According to r²SCAN+rVV10, Fr5Pt3N3 (P-62m) has a states at the Fermi level per eV per atom of its element (Pt 5d) of 0.25 and a states at the Fermi level per eV per atom of its element (N 2p) of 0.33.

At the DFT (r2SCAN) level, Ca3RhGa3Ge2 (P-62m) shows a states at the Fermi level per eV per atom of its element (Ca 3d) of 0.48, a states at the Fermi level per eV per atom of its element (Rh 4d) of 0.60, a states at the Fermi level per eV per atom of its element (Ga 4s) of 0.079, a states at the Fermi level per eV per atom of its element (Ga 4p) of 0.66, a states at the Fermi level per eV per atom of its element (Ge 4s) of 0.020 and a states at the Fermi level per eV per atom of its element (Ge 4p) of 0.49.

At the DFT (r2SCAN) level, SrRh2SnAs (P4/nmm) shows a states at the Fermi level per eV per atom of its element (Sr 4d) of 0.46, a states at the Fermi level per eV per atom of its element (Rh 4d) of 0.81, a states at the Fermi level per eV per atom of its element (Sn 5s) of 0.043, a states at the Fermi level per eV per atom of its element (Sn 5p) of 0.50, a states at the Fermi level per eV per atom of its element (As 4s) of 0.038 and a states at the Fermi level per eV per atom of its element (As 4p) of 0.49.

At the DFT (r2SCAN) level, Yb4As2O (I4/mmm) shows a states at the Fermi level per eV per atom of its element (Yb 5d) of 0.025, a states at the Fermi level per eV per atom of its element (Yb 4f) of 0.20, a states at the Fermi level per eV per atom of its element (As 4s) of 0.002, a states at the Fermi level per eV per atom of its element (As 4p) of 0.024 and a states at the Fermi level per eV per atom of its element (O 2p) of 0.019.

At the DFT (r2SCAN) level, Ru5Al6Ge (Immm) shows a states at the Fermi level per eV per atom of its element (Ru 4d) of 0.25, a states at the Fermi level per eV per atom of its element (Al 3p) of 0.076, a states at the Fermi level per eV per atom of its element (Ge 4s) of 0.038 and a states at the Fermi level per eV per atom of its element (Ge 4p) of 0.29.

According to DFT (r2SCAN), Sr2Ir4GeAs3 (P-4m2) has a states at the Fermi level per eV per atom of its element (Sr 4d) of 0.26, a states at the Fermi level per eV per atom of its element (Ir 5d) of 0.35, a states at the Fermi level per eV per atom of its element (Ge 4s) of 0.031, a states at the Fermi level per eV per atom of its element (Ge 4p) of 0.36, a states at the Fermi level per eV per atom of its element (As 4s) of 0.025 and a states at the Fermi level per eV per atom of its element (As 4p) of 0.21.

According to DFT (r2SCAN), Ti6C3O2N (C2/m) has a states at the Fermi level per eV per atom of its element (Ti 3d) of 0.54, a states at the Fermi level per eV per atom of its element (C 2p) of 0.050, a states at the Fermi level per eV per atom of its element (O 2p) of 0.082 and a states at the Fermi level per eV per atom of its element (N 2p) of 0.069.

According to r²SCAN+rVV10, Cu2MgAlTe4 (I-42m) has a states at the Fermi level per eV per atom of its element (Cu 3d) of 0.73, a states at the Fermi level per eV per atom of its element (Al 3p) of 0.056, a states at the Fermi level per eV per atom of its element (Te 5s) of 0.009 and a states at the Fermi level per eV per atom of its element (Te 5p) of 0.81.